According to SOGGA, Ni5Co4(100) surface (I4/mmm) (11.0 Å thick film) has a mean density of states in a window of roughly ±0.2 eV centred on E_F of 1.224 states/eV per atom, a degree of spin polarisation around E_F of -72.29 % and a maximum local spin moment of 1.904 Bohr magnetons.

According to r2SCAN meta-GGA, a molybdenum-on-manganese substitution (next to 12 Ni) in Ni7Co2FeMn2 (P4mm) (site fraction 1/8) has a mean density of states in a window of roughly ±0.4 eV centred on E_F of 0.717 states/eV per atom, a degree of spin polarisation around E_F of -37.97 %, a net spin magnetisation per cell of 68.06 Bohr magnetons and a maximum local spin moment of 3.672 Bohr magnetons.

At the r2SCAN meta-GGA level, neutral interstitial yttrium in melilite-type Y2Be2SiO7 (48-site supercell, all Δμ = 0 relative to the elemental phases) shows an energy of formation of 8.0 eV.

According to DFT (PBEsol), a slab cut parallel to the (101) plane of SnGaMg4 (~11 Å slab cut parallel to {111} of the cubic parent structure, with Li occupying the outermost Mg sites) has a WF of 3.6 eV.

According to r2SCAN meta-GGA, ZnMgO2 (Pmma) has a volume of 10 A^3/atom.

At the vdW-DF-cx level, a neutral lanthanum vacancy defect (site 3 of 5) in ScY3La12 (P4/mmm) (32-site supercell, all Δμ = 0 relative to the elemental phases) (remark: doubtful: it includes the strain energy of another functional's geometry) shows an energy of formation of 2.3 eV.

According to r2SCAN+rVV10, a neutral copper vacancy defect in CuCo3Nb2 (R-3m) (supercell of 24 atoms) has a degree of spin polarisation around E_F of -1.44 % and a maximum local spin moment of 1.743 Bohr magnetons.

At the DFT (PBEsol) level, a zirconium-on-titanium substitution (site 4 of 4) in Ti4Hf3N7 (I4mm) (dopant: Zr, 25%) shows a mean density of states in a window of roughly ±0.4 eV centred on E_F of 0.357 states/eV per atom.

According to HSE06 hybrid DFT, Cu substituting for Fe in Na2FeSe2 (Ibam) (1 in 6) (remark: not the ground state) has a calculated widest gap in the density of states around E_F of 1.852 eV, a calculated HOMO-LUMO gap of 1.852 eV, a net spin magnetisation per cell of 21 Bohr magnetons and a maximum local spin moment of 3.677 Bohr magnetons.

At the HSE06 hybrid DFT level, a titanium-on-scandium substitution in IrZrScMg (F-43m) (dopant: Ti, 12.5%) shows a calculated HOMO-LUMO gap of 0.000 eV.

At the DFT (PBEsol) level, a magnesium-on-indium substitution (site 2 of 5) in GaIn5P4Sb2 (Cm) (site fraction 1/15) shows a substitution energy of -0.2 eV.

At the HSE06 hybrid DFT level, rutile-type IrO2(101) surface (12.9 Å thick film) (remark: doubtful: it includes the strain energy of another functional's geometry) shows a surface energy σ of 1.9 J m-2.

According to DFT (PBEsol), MoNb2Ti(110) surface (F-43m) (9.1 Å thick film) has a WF of 4.6 eV.

At the r2SCAN meta-GGA level, Ag8Y3(100) surface (C2/m) (9.1 Å thick film) shows a surface energy σ of 1.1 J m-2.

At the DFT-LDA level, BiGa3 (P6_3/mmc) (remark: doubtful) shows a mean density of states in a window of roughly ±0.2 eV centred on E_F of 0.400 states/eV per atom.

According to SevenNet-l3i5 (machine-learned potential), Sc2AsPO8 (Amm2) has a heat of formation of -2.5 eV/atom.

At the DFT (PBEsol) level, SmCoSi3 (Fmm2) shows a cell parameter a of 5.710 angstrom, a lattice parameter b of 5.719 angstrom and a c of 9.537 angstrom.

At the MS0 level, a neutral zirconium vacancy defect in Zr4MgN5 (I4/m) (30-site supercell, all Δμ = 0 relative to the elemental phases) (remark: doubtful: it includes the strain energy of another functional's geometry) shows an energy of formation of 3.4 eV.

At the r2SCAN meta-GGA level, a chromium-on-manganese substitution in CoIr2Mn (P4/mmm) (site fraction 1/8) (remark: doubtful: the cells may be in different spin or electronic states, so their differences needn't come from the stated change) shows a cell parameter a of 3.828 angstrom, a c of 3.581 angstrom, an average of the 12 shortest interatomic distances from the doping site of 2.630 angstrom and a relative change in volume per atom of -1.373 %.

According to PET-OMat-S+D3(BJ) (machine-learned potential), Pb substituting for Bi in a sheet of SiBiTe3 (1 in 6) has a substitution energy of 0.0 eV.

According to r2SCAN meta-GGA, GaRhLa(10-10) surface (P-62m) (18.4 Å thick film) has a WF of 2.5 eV.

At the HSE06+D3 level, Sn3GeSSe7 (Cm) shows a cell parameter a of 14.14 angstrom, a lattice parameter b of 3.739 angstrom, a c of 12.93 angstrom, a ρ of 5.522 g cm⁻³, an average nearest-neighbour interatomic distance of 2.600 angstrom and a ∠(a, c) of the conventional cell of 116.9 °.

According to PET-MAD-S 1.6 (machine-learned potential), Sb substituting for W in WAlO4 (Cmmm) (1 in 4) has a substitution energy of 2.3 eV.

At the HISS level, BaZnCO3F2 (P63/m) shows a calculated widest gap in the density of states around E_F of 8.241 eV and a calculated HOMO-LUMO gap of 8.241 eV.

At the DFT (PBEsol) level, the neutral lithium interstitial in TlRuTeO6 (P312) (supercell of 27 atoms) shows a mean density of states in a window of roughly ±0.4 eV centred on E_F of 0.400 states/eV per atom, a degree of spin polarisation around E_F of -23.39 %, a net spin magnetisation per cell of 3.457 Bohr magnetons and a maximum local spin moment of 0.798 Bohr magnetons.

According to HSE06 hybrid DFT, ZnTaTiC(11-20) surface (R3m) (6.1 Å thick film) has a mean density of states in a window of roughly ±0.2 eV centred on E_F of 0.548 states/eV per atom.

According to r2SCAN meta-GGA, ZnAu3Y4 (P4/mmm) has a volume of 23 A^3/atom.

At the rev-vdW-DF2 level, Sn substituting for As in La2Pd2PAsO2 (P4mm) (1 in 4) shows a mean density of states in a window of roughly ±0.4 eV centred on E_F of 0.361 states/eV per atom.

According to r2SCAN+SOC, the (110) surface of NbPt2 (Immm) (9.1 Å film) has a mean density of states in a window of roughly ±0.2 eV centred on E_F of 0.574 states/eV per atom.

According to r2SCAN meta-GGA, a tin-on-indium substitution (next to 4 Ca, 2 Ga and 6 In) in GaIn5Ca2 (I4/mmm) (site fraction 1/20) has a substitution energy of 0.0 eV.

At the r2SCAN meta-GGA level, Mo10NbTi3Ta2 (Amm2) shows a mean density of states in a window of roughly ±0.4 eV centred on E_F of 0.839 states/eV per atom and a mixing enthalpy with respect to I4/mmm TaNb2Mo5 and I4/mmm TaTi2Mo5 of -5.438 meV atom⁻¹.

According to r2SCAN meta-GGA, a silicon-on-nickel substitution in L12 FeNi3 (Pm-3m) (site fraction 1/24) has a cell parameter a of 3.517 angstrom, an average of the 12 shortest interatomic distances from the doping site of 2.489 angstrom and a relative change in volume per atom of 0.249 %.